DFT results

r2SCAN gives YIr2GaSi (space group P4/nmm) a V/N of 17.1 Å^3/atom.

r²SCAN+rVV10 shifted to the HSE06 gap predicts that Ba₂CeZnSe₅ (space group Cmc2₁) has a calculated absorption onset relative to the band gap of 0.49 eV, a direct absorption edge (α = 10 μm⁻¹) of 2.45 eV, an α at 589 nm (direct transitions only) of 2.0 per μm and an ideal PCE at 0.5 μm absorber thickness (direct transitions only) of 17.1 %.

r²SCAN+U predicts that CuNb₂O₆ (space group P1̄) has a mean local plus induced spin moment per Cu atom of 1 μB.

r2SCAN predicts that Rh₅Be₇ (space group Immm) has an abs. cross section per particle volume (small sphere in water, 400–700 nm) of 15 μm²/μm³ and an abs. cross section per particle volume (small sphere in water, 700–1350 nm) of 6.6 μm²/μm³.

r2SCAN predicts that NaIn₃F₆ (space group Fm3̄m) has an In–F nearest-neighbor distance of 2.08 Å and a Na–F nearest-neighbor distance of 2.24 Å.

r²SCAN+rVV10 predicts that Tl₄PbSe₃ (space group I4/mcm) has a formation energy relative to the convex hull of 8 meV/atom, an atomisation energy per atom of 3.06 eV per atom, a ρ of 9.27 g/cm³ and a formation energy E_f calculated with spin–orbit coupling (SOC) of -0.402 eV per atom. As measured, Tl4PbSe3 (tetragonal, P4/ncc) has a density of 9.05 g/cm³ (experimental density).

r2SCAN predicts that Zr2Ir2In (space group P4/mbm) has an unscreened Drude plasma frequency ħω_p of 4.24 eV, a smallest principal Drude plasma energy ħω_p of 4.09 eV, a lowest plasmon energy ħω_pl of 13.92 eV, a solar absorptance at zero transmittance of 41 %, a light transmittance τv of a 10 nm layer of 24 % and a width of the hyperbolic frequency range of 0.00 eV.

r2SCAN predicts that Ca₃RuN₃ (space group P6₃/m) has a Ru 4d electron count per atom (filled states) of 6.5, a band center ε_4d − EF of occupied Ru states of -3.97 eV, a N 2p electron count per atom (filled states) of 4.4 and a band center ε_2p − EF of occupied N states of -3.76 eV.